Simulation summary

Q: What does r²SCAN give for the point defect V_Mo^0 (site 1 of 2) in molybdenum monoarsenide (MoAs) (P63/mmc) (32-atom cell, Mo-rich)?
A: The formation energy is 1.27 eV.

Q: What does HSE give for a sheet of Pb8Se5S3?
A: The theoretical electronic band gap is 2.64 eV.